{"formula": "corundum-type In2S3", "case": "bismuth-on-sulfur substitution (Bi_S), 1 in 18", "xc": "SCAN+rVV10", "remark": "doubtful: the moment doesn't fit the electron count, so bands are partly filled on this k-mesh", "net μ_spin per cell [μB]": 0.609, "maximum atom-resolved spin moment [μB]": 0.115}
{"formula": "pyrite-type PtN2", "case": "manganese-on-platinum substitution (Mn_Pt), 1 in 16", "xc": "mTASK", "net μ_spin per cell [μB]": 3.002, "maximum atom-resolved spin moment [μB]": 3.684}
{"formula": "2H-GaS", "case": "indium-on-sulfur substitution (In_S), 1 in 16", "xc": "r2SCAN+D3(BJ)", "remark": "doubtful", "net μ_spin per cell [μB]": 0.125, "maximum atom-resolved spin moment [μB]": 0.011}
{"formula": "SiN2", "sg": "Pa-3", "case": "Ni substituting for N, 1 in 32", "xc": "r²SCAN", "net μ_spin per cell [μB]": 1, "maximum atom-resolved spin moment [μB]": 0.366}
{"formula": "2H-WTe2", "case": "germanium-on-tungsten substitution (Ge_W), 1 in 8", "xc": "r2SCAN+rVV10", "remark": "doubtful", "net μ_spin per cell [μB]": 0.222, "maximum atom-resolved spin moment [μB]": 0.026}
{"formula": "MgCd2Zn3S6", "sg": "Cm", "case": "neutral vacant zinc site (Vac_Zn) (site 1 of 3), 36-atom cell", "xc": "r2SCAN+rVV10", "remark": "doubtful: the moment doesn't fit the electron count, so bands are partly filled on this k-mesh", "net μ_spin per cell [μB]": 1.873, "maximum atom-resolved spin moment [μB]": 0.263}
{"formula": "CsRbNa2S2", "sg": "P4mm", "case": "neutral Na vacancy, 48-atom cell", "xc": "HSE06", "remark": "doubtful", "net μ_spin per cell [μB]": 1}
{"formula": "RhF3", "sg": "Fd-3m", "case": "oxygen-on-fluorine substitution (O_F), 4.17% O", "xc": "r²SCAN", "net μ_spin per cell [μB]": 1, "maximum atom-resolved spin moment [μB]": 0.440}
{"formula": "Ba2SrCl6", "sg": "Immm", "case": "lanthanum-on-strontium substitution (La_Sr), 1 in 4", "xc": "r²SCAN", "net μ_spin per cell [μB]": 1, "maximum atom-resolved spin moment [μB]": 0.475}
{"formula": "YSc5InN7", "sg": "R3m", "case": "neutral vacant scandium site (Vac_Sc) (site 4 of 5), 42-atom cell", "xc": "PBEsol", "remark": "doubtful: the moment doesn't fit the electron count, so bands are partly filled on this k-mesh", "net μ_spin per cell [μB]": 0.885, "maximum atom-resolved spin moment [μB]": 0.107}
{"formula": "KLaTi2O6", "sg": "Imm2", "case": "barium-on-lanthanum substitution (Ba_La), 1 in 4", "xc": "WC", "remark": "doubtful", "net μ_spin per cell [μB]": 0.430, "maximum atom-resolved spin moment [μB]": 0.027}
{"formula": "orthorhombic ZnGeN2", "sg": "Pna21", "case": "Au substituting for Zn, 1 in 8", "xc": "BLYP", "net μ_spin per cell [μB]": 0.995, "maximum atom-resolved spin moment [μB]": 0.335}